At the HSE06 ΔSCF on r²SCAN geometries level, a Ga atom (with a share of the trapped electrons; neighbours O at 1.86, 1.89 and 1.90 Å; nearest metal Ga at 2.51 Å; 1.6 Å from the defect) at an O vacancy (charge 0; the missing O was bonded to 1 In and 2 Ga; nearest metals Ga at 1.5 Å, Ga at 1.6 Å, In at 2.7 Å, Zn at 3.3 Å and In at 3.5 Å) in In-Ga-Zn oxide (amorphous, 1:3:2 metal atomic ratio) (remark: not checked against measurements; a learned potential made the glass) shows a core-electron binding energy shift ΔCEBE of Ga 2p from the Ga mean in the defect-free film of -0.15 eV. According to LAK ΔSCF on r²SCAN geometries, a Ga atom (with a share of the trapped electrons; neighbours O at 1.87, 1.89 and 1.90 Å; nearest metal In at 2.57 Å; 3.64 Å from the defect) at interstitial H (charge -1; as a hydroxyl; nearest metals Ga at 2.3 Å, In at 2.7 Å, Ga at 2.9 Å, In at 2.9 Å and Ga at 2.9 Å) in In-Ga-Zn oxide (amorphous, 2:2:1 metal atomic ratio) (remark: not checked against measurements; a learned potential made the glass; metals trap two of the electrons, and in HSE06 such forms are almost never as stable as charge +1; without the cell's charged background, about 0.2 eV higher per unit of positive charge) has a core-electron binding energy shift ΔCEBE of Ga 2p from the Ga mean in the defect-free film of -0.71 eV. According to LAK ΔSCF on r²SCAN geometries, a Ga atom (with a share of the trapped electrons; neighbours O at 1.82, 1.87 and 1.94 Å; nearest metal In at 2.57 Å; 2.69 Å from the defect) at an O vacancy holding one H (charge -1; as H on metal; the missing O was bonded to 1 In, 1 Ga and 2 Zn; nearest metals Zn at 1.9 Å, Zn at 2.1 Å, In at 2.7 Å, Ga at 2.7 Å and Zn at 3.1 Å) in InGaZnO4 (amorphous) (remark: not checked against measurements; a learned potential made the glass; metals trap two of the electrons, and in HSE06 such forms are almost never as stable as charge +1; without the cell's charged background, about 0.2 eV higher per unit of positive charge) has a core-electron binding energy shift ΔCEBE of Ga 2p from the Ga mean in the defect-free film of -0.74 eV. According to r²SCAN ΔSCF, a Ga atom (with a share of the trapped electrons; neighbours O at 1.84, 1.87 and 1.93 Å; nearest metal In at 2.81 Å; 1.62 Å from the defect) at an O vacancy (charge 0; the missing O was bonded to 2 In and 1 Ga; nearest metals Ga at 1.6 Å, In at 1.9 Å, In at 2.6 Å, Zn at 2.7 Å and Zn at 2.9 Å) in In-Ga-Zn oxide (amorphous, 2:1:1 metal atomic ratio) (remark: not checked against measurements; a learned potential made the glass) has a core-electron binding energy shift ΔCEBE of Ga 2p from the Ga mean in the defect-free film of -0.49 eV. At the r²SCAN ΔSCF level, a Ga atom (with a share of the trapped electrons; neighbours O at 1.81, 1.87 and 1.90 Å; nearest metal Zn at 2.40 Å; 4.15 Å from the defect) at interstitial H (charge -1; as a hydroxyl; nearest metals Zn at 2.2 Å, Ga at 2.3 Å, Zn at 2.5 Å, Zn at 2.6 Å and Zn at 2.7 Å) in a-GaZnO (Ga:Zn = 1:5) (remark: not checked against measurements; a learned potential made the glass; metals trap two of the electrons, and in HSE06 such forms are almost never as stable as charge +1; includes a lasting rearrangement of the glass; without the cell's charged background, about 0.2 eV higher per unit of positive charge) shows a core-electron binding energy shift ΔCEBE of Ga 2p from the Ga mean in the defect-free film of -1.02 eV. At the r²SCAN ΔSCF level, a Ga atom (with a share of the trapped electrons; neighbours O at 1.88, 1.96 and 1.99 Å; nearest metal Ga at 2.41 Å; 1.9 Å from the defect) at an O vacancy holding one H (charge -1; as H on metal; the missing O was bonded to 3 Ga; nearest metals Ga at 1.7 Å, Ga at 1.9 Å, Ga at 2.3 Å, Ga at 3.4 Å and Ga at 3.6 Å) in amorphous Ga2O3 (remark: not checked against measurements; a learned potential made the glass; metals trap two of the electrons, and in HSE06 such forms are almost never as stable as charge +1; without the cell's charged background, about 0.2 eV higher per unit of positive charge) shows a core-electron binding energy shift ΔCEBE of Ga 2p from the Ga mean in the defect-free film of -0.55 eV. At the r²SCAN ΔSCF level, the nearest metal to an H on metal at an O vacancy holding one H (charge -1; with two electrons trapped on metals) in a-InGaO (In:Ga = 1:1) (remark: not checked against measurements; a learned potential made the glass; without the cell's charged background, about 0.2 eV higher per unit of positive charge; some sites may ionize in a larger cell; most sites are probably less stable than at charge +1) shows an average Ga 2p chemical shift at 7 gallium sites from the mean gallium binding energy in the defect-free film of -0.09 eV, a minimum Ga 2p core-level binding-energy shift over 7 Ga sites (relative to the Ga mean in the defect-free film) of -0.35 eV and a maximum ΔEB(Ga 2p) over 7 Ga-occupied sites, referenced to the mean for Ga in the defect-free film of 0.10 eV. At the r²SCAN ΔSCF level, substitutional As on the Ga site (As_{Ga}) in gallium(III) nitride (charge +2, atom: Ga with 4 N at 1.92 to 2.04 Å, 3.2 Å from the defect) (remark: such values missed their lab check, which had only other elements) shows a change in gallium 2p binding energy from its perfect-crystal value of 0.96 eV, an initial-state contribution to the Ga 2p core-level shift relative to the perfect crystal of 0.96 eV and a core-hole screening component of the gallium 2p XPS chemical shift vs. the defect-free crystal of 0.00 eV. At the PBEsol ΔSCF on HSE06 geometries level, a Ga atom (bonded to 3 N at 1.85 to 1.87 Å; 2.3 Å from the defect's centre; 1.2 Å into the GaN from the interface at the Ga face (0001) of GaN) at a Ga dangling bond (backed by three N) with added H (charge +2; 1.1 Å into the amorphous SiO2 from the interface at the Ga face (0001) of GaN) in a stack of SiO2 on the polar planes of GaN (remark: atoms' shifts narrowly missed their lab check; one small model of the interface; the passivant doesn't stay bonded at the defect; a bond of the stack has broken; the defect has rebonded away from its first site) shows an EB(Ga 2p, with defect) − EB(Ga 2p, same atom without defect) of 2.03 eV, a Ga 2p chemical shift due to initial-state effects, relative to the same atom in the defect-free system of 2.11 eV and a final-state (screening) contribution to the Ga 2p binding energy shift relative to the same atom in the defect-free structure of -0.08 eV. According to r²SCAN ΔSCF on HSE06 geometries, a Ga atom (bonded to 5 O at 1.89 to 2.03 Å; 0.2 Å into the amorphous InGa3Zn2O8 from the interface) in a stack of amorphous InGa3Zn2O8 with an amorphous HfO2 overlayer (remark: atoms' shifts narrowly missed their lab check; one small model of the interface) has a Ga 2p chemical shift from the average binding energy in the bulk-like region of the amorphous InGa3Zn2O8 of -0.05 eV. At the HSE06 ΔSCF on r²SCAN geometries level, a Ga atom (with a share of the trapped electrons; neighbours O at 1.90, 2.01 and 2.06 Å; nearest metal Zn at 2.57 Å; 1.47 Å from the defect) at an O vacancy (charge 0; the missing O was bonded to 1 Ga and 2 Zn; nearest metals Ga at 1.5 Å, Zn at 1.6 Å, Zn at 2.0 Å, Ga at 3.1 Å and Zn at 3.6 Å) in amorphous Ga-Zn oxide (Ga:Zn = 1:2) (remark: not checked against measurements; a learned potential made the glass) shows a core-electron binding energy shift ΔCEBE of Ga 2p from the Ga mean in the defect-free film of -0.04 eV. According to r²SCAN ΔSCF, a Ga atom (neighbours O at 1.87, 1.89, 1.92, 2.05 and 2.18 Å; nearest metal Zn at 3.08 Å; 2.62 Å from the defect) at interstitial H (charge +1; as a hydroxyl; nearest metals Ga at 2.4 Å, Zn at 2.4 Å, Ga at 2.6 Å, Ga at 3.1 Å and Ga at 3.2 Å) in a-GaZnO (Ga:Zn = 5:1) (remark: not checked against measurements; a learned potential made the glass; without the cell's charged background, about 0.2 eV higher per unit of positive charge) has a core-electron binding energy shift ΔCEBE of Ga 2p from the Ga mean in the defect-free film of 0.46 eV. According to HSE06 ΔSCF on r²SCAN geometries, the metal atom (of those within 4 Å) whose 1s level changes most at interstitial H (charge +1) in amorphous Ga-Zn oxide (Ga:Zn = 1:1) (remark: not checked against measurements; a learned potential made the glass; without the cell's charged background, about 0.2 eV higher per unit of positive charge; some sites include a lasting rearrangement of the glass) has an average Ga 2p chemical shift at 5 gallium sites from the mean gallium binding energy in the defect-free film of 0.42 eV, a minimum Ga 2p core-level binding-energy shift over 5 Ga sites (relative to the Ga mean in the defect-free film) of 0.14 eV and a maximum ΔEB(Ga 2p) over 5 Ga-occupied sites, referenced to the mean for Ga in the defect-free film of 0.77 eV. According to HSE06 ΔSCF on r²SCAN geometries, a Ga atom (neighbours O at 1.83, 1.84 and 1.85 Å; H at 1.63 Å; nearest metal Ga at 2.75 Å; 1.63 Å from the defect) at an O vacancy holding one H (charge +1; as H on metal; the missing O was bonded to 3 Ga; nearest metals Ga at 1.8 Å, Ga at 1.8 Å, Ga at 2.2 Å, Ga at 3.5 Å and Ga at 3.9 Å) in amorphous In-Ga oxide (In:Ga = 1:5) (remark: not checked against measurements; a learned potential made the glass; without the cell's charged background, about 0.2 eV higher per unit of positive charge) has a core-electron binding energy shift ΔCEBE of Ga 2p from the Ga mean in the defect-free film of 0.32 eV. At the HSE06 ΔSCF on r²SCAN geometries level, a Ga atom (with a share of the trapped electrons; neighbours O at 1.86, 1.89 and 1.90 Å; nearest metal Ga at 2.51 Å; 1.67 Å from the defect) at an O vacancy (charge 0; the missing O was bonded to 1 In, 2 Ga and 1 Zn; nearest metals Ga at 1.7 Å, Ga at 1.7 Å, Zn at 1.8 Å, In at 2.7 Å and Ga at 3.2 Å) in In-Ga-Zn oxide (amorphous, 1:3:6 metal atomic ratio) (remark: not checked against measurements; a learned potential made the glass) shows a core-electron binding energy shift ΔCEBE of Ga 2p from the Ga mean in the defect-free film of 0.12 eV. At the LAK ΔSCF on r²SCAN geometries level, a Ga atom (neighbours O at 1.89, 1.91, 1.92, 1.94 and 2.20 Å; nearest metal Ga at 3.00 Å; 2.07 Å from the defect) at an O vacancy (charge +2; the missing O was bonded to 1 In and 2 Ga; nearest metals Ga at 2.1 Å, Ga at 2.3 Å, Ga at 2.5 Å, In at 2.9 Å and Ga at 2.9 Å) in In-Ga-Zn oxide (amorphous, 1:4:1 metal atomic ratio) (remark: not checked against measurements; a learned potential made the glass; without the cell's charged background, about 0.2 eV higher per unit of positive charge) shows a core-electron binding energy shift ΔCEBE of Ga 2p from the Ga mean in the defect-free film of 0.82 eV. According to HSE06 ΔSCF, a Ga atom (bonded to 4 O at 1.82 to 1.87 Å; 2.3 Å from the defect's centre; 3.5 Å into the amorphous InGaZnO4 from the interface) at interstitial H (charge +1; 5.0 Å into the amorphous InGaZnO4 from the interface) in a stack of model 2 of an amorphous SiO2 film on amorphous InGaZnO4 (remark: atoms' shifts narrowly missed their lab check; one small model of the interface; includes a wider rearrangement of the stack) has a Ga 2p chemical shift from the average binding energy in the bulk-like region of the amorphous InGaZnO4 in the absence of the defect of 0.32 eV. At the HSE06 ΔSCF on r²SCAN geometries level, a Ga atom (neighbours O at 1.86, 1.87, 1.88 and 1.93 Å; nearest metal Ga at 2.89 Å; 2.59 Å from the defect) at an O vacancy (charge +2; the missing O was bonded to 1 In and 2 Ga; nearest metals Ga at 2.0 Å, In at 2.4 Å, Ga at 2.6 Å, Zn at 2.6 Å and In at 3.2 Å) in In-Ga-Zn oxide (amorphous, 1:2:1 metal atomic ratio) (remark: not checked against measurements; a learned potential made the glass; includes a lasting rearrangement of the glass; without the cell's charged background, about 0.2 eV higher per unit of positive charge) shows a core-electron binding energy shift ΔCEBE of Ga 2p from the Ga mean in the defect-free film of 0.55 eV. At the r²SCAN ΔSCF on HSE06 geometries level, a Ga atom (bonded to 3 As at 2.38 to 2.45 Å; 3.1 Å from the defect's centre; 3.1 Å into the In0.5Ga0.5As from the interface) at an As vacancy (charge +1; 4.8 Å into the In0.5Ga0.5As from the interface) in a stack of Al2O3 on the cation-terminated In0.5Ga0.5As(001) surface (remark: atoms' shifts narrowly missed their lab check; one small model of the interface; the alloy is an ordered stand-in) shows a ΔBE(Ga 2p) vs. the interior average of defect-free In0.5Ga0.5As of 0.58 eV. According to LAK ΔSCF on r²SCAN geometries, a Ga atom (neighbours O at 1.89, 1.90, 2.02 and 2.02 Å; H at 1.68 Å; nearest metal Zn at 2.72 Å; 1.68 Å from the defect) at interstitial H (charge -1; as H on metal; nearest metals Ga at 1.7 Å, Zn at 2.0 Å, Zn at 2.4 Å, Zn at 2.8 Å and Zn at 3.2 Å) in In-Ga-Zn oxide (amorphous, 2:1:3 metal atomic ratio) (remark: not checked against measurements; a learned potential made the glass; usually not the lowest form at this charge; without the cell's charged background, about 0.2 eV higher per unit of positive charge) has a core-electron binding energy shift ΔCEBE of Ga 2p from the Ga mean in the defect-free film of -0.41 eV. At the HSE06 ΔSCF on r²SCAN geometries level, P on Ga's site in zinc-blende GaAs (F-43m) (charge 0, atom: Ga with 4 As at 2.42 to 2.48 Å, 3.9 Å from the defect) (remark: such values missed their lab check, which had only other elements; metastable, as the same atoms form a lower defect; one k-point can split like atoms by about 0.3 eV) shows a change in gallium 2p binding energy from its perfect-crystal value of -0.25 eV. According to r²SCAN ΔSCF on HSE06 geometries, a Ga atom (bonded to 4 N at 1.95 to 1.97 Å; 1.0 Å into the GaN from the interface at the Ga face (0001) of GaN) in a stack of pseudomorphic Al0.5Ga0.5N on GaN(0001) (remark: atoms' shifts narrowly missed their lab check; one small model of the interface; the alloy is an ordered stand-in) has a Ga 2p BE shift (reference: mean peak position inside the GaN) of 0.14 eV. At the HSE06 ΔSCF on r²SCAN geometries level, a Ga atom (neighbours O at 1.85, 1.86, 1.86 and 1.86 Å; nearest metal Zn at 2.99 Å; 2.24 Å from the defect) at an O vacancy (charge +2; the missing O was bonded to 1 In, 2 Ga and 1 Zn; nearest metals Ga at 1.9 Å, Ga at 2.2 Å, Zn at 2.3 Å, In at 2.7 Å and Ga at 3.0 Å) in In-Ga-Zn oxide (amorphous, 2:3:1 metal atomic ratio) (remark: not checked against measurements; a learned potential made the glass; without the cell's charged background, about 0.2 eV higher per unit of positive charge) shows a core-electron binding energy shift ΔCEBE of Ga 2p from the Ga mean in the defect-free film of 0.70 eV. According to LAK ΔSCF on r²SCAN geometries, a metal with a share of the trapped electrons at an O vacancy (charge 0) in In-Ga-Zn oxide (amorphous, 3:1:1 metal atomic ratio) (remark: not checked against measurements; a learned potential made the glass; some sites may ionize in a larger cell) has an average Ga 2p chemical shift at 6 gallium sites from the mean gallium binding energy in the defect-free film of -0.24 eV, a minimum Ga 2p core-level binding-energy shift over 6 Ga sites (relative to the Ga mean in the defect-free film) of -0.56 eV, a maximum ΔEB(Ga 2p) over 6 Ga-occupied sites, referenced to the mean for Ga in the defect-free film of 0.42 eV and a 1σ of the Ga 2p CLS (N = 6 sites with Ga as that atom) of 0.38 eV. According to r²SCAN ΔSCF, the complex formed by substitutional Ga on the Zn site and substitutional N on the O site (Ga_{Zn}–N_{O}) in zinc(II) oxide (charge 0, atom: Ga with 1 N at 1.84 Å and 3 O at 1.90 to 1.91 Å, part of the defect) (remark: such values missed their lab check, which had only other elements) has a Ga 2p core-level shift with respect to Ga_Zn in the +1 charge state of -1.08 eV, an initial-state component of the Ga 2p XPS chemical shift, referenced to gallium substituting for zinc in the +1 charge state of -0.93 eV and a final-state screening term in ΔEB(Ga 2p) relative to Ga_Zn(q = +1) of -0.15 eV. At the PBEsol ΔSCF on HSE06 geometries level, a Ga atom (bonded to 3 N at 1.87 Å; 2.2 Å from the defect's centre; 1.3 Å into the GaN from the interface at the Ga face (0001) of GaN) at an O vacancy (charge +2; 0.8 Å into the amorphous Al2O3 from the interface at the Ga face (0001) of GaN) in a stack of Al2O3/GaN(0001) interface (remark: atoms' shifts narrowly missed their lab check; one small model of the interface; the glass has partly ordered; includes a wider rearrangement of the stack) shows an EB(Ga 2p, with defect) − EB(Ga 2p, same atom without defect) of 1.42 eV, a Ga 2p chemical shift due to initial-state effects, relative to the same atom in the defect-free system of 1.68 eV and a final-state (screening) contribution to the Ga 2p binding energy shift relative to the same atom in the defect-free structure of -0.26 eV. At the PBEsol ΔSCF on HSE06 geometries level, a Ga atom (bonded to 3 O at 1.80 to 1.87 Å and 1 F at 1.91 Å; bonded to the added F; 0.4 Å into the amorphous InGaZn4O7 from the interface) at an O vacancy with added F (charge +1; 0.3 Å into the amorphous InGaZn4O7 from the interface) in a stack of amorphous InGaZn4O7 with an amorphous HfO2 overlayer (remark: atoms' shifts narrowly missed their lab check; one small model of the interface) shows a Ga 2p chemical shift from the average binding energy in the bulk-like region of the amorphous InGaZn4O7 in the absence of the defect of 0.40 eV, an initial-state Ga 2p CLS vs. the mean line of the defect-free a-InGaZn4O7 interior of 0.35 eV and a Ga 2p final-state shift, referenced to the mean peak position in the interior of the pristine amorphous InGaZn4O7 of 0.05 eV. At the r²SCAN ΔSCF level, a Ga atom (neighbours O at 1.83, 1.83, 1.84 and 1.86 Å; nearest metal Zn at 3.20 Å) in In-Ga-Zn oxide (amorphous, 5:1:3 metal atomic ratio) (non-defective cell, melt-quench realization 2) (remark: not checked against measurements; a learned potential made the glass) shows a core-electron binding energy shift ΔCEBE of Ga 2p from the Ga mean in the defect-free film of -0.52 eV. According to LAK ΔSCF on r²SCAN geometries, the metal atom (of those within 4 Å) whose 1s level changes most at interstitial H (charge +1) in a-InGaO (In:Ga = 3:1) (remark: not checked against measurements; a learned potential made the glass; without the cell's charged background, about 0.2 eV higher per unit of positive charge; some sites aren't minima in HSE06; some sites include a lasting rearrangement of the glass) has an average Ga 2p chemical shift at 4 gallium sites from the mean gallium binding energy in the defect-free film of 0.22 eV, a minimum Ga 2p core-level binding-energy shift over 4 Ga sites (relative to the Ga mean in the defect-free film) of 0.00 eV and a maximum ΔEB(Ga 2p) over 4 Ga-occupied sites, referenced to the mean for Ga in the defect-free film of 0.46 eV.